Calculated properties

[r2SCAN] diamond-cubic Ge, Cr_Ge, overall spin moment 2 μB when the defect charge is 0, 3 μB when it is -1 (remark: may be a broken-symmetry spin state; such values missed their lab check): Franck–Condon shift dFC in charge state 0, from the geometry of charge state -1 = 0.11 eV, SHR in charge state 0, from the geometry of charge state -1 = 11, effective harmonic phonon energy of the q = 0 potential energy curve in the 0/-1 configuration coordinate diagram = 10 meV, Franck–Condon shift dFC in charge state -1, from the geometry of charge state 0 = 0.00 eV, SHR in charge state -1, from the geometry of charge state 0 = 0.17, effective harmonic phonon energy of the q = -1 potential energy curve in the 0/-1 configuration coordinate diagram = 10 meV
[rev-vdW-DF2 with HSE06 band edges] bromellite (BeO), Li_Be, using elemental reference phases for the atomic chemical potentials (remark: not checked against measurements): defect formation energy at mid-gap = 1.21 eV, lowest-formation-energy charge state at midgap = -1 e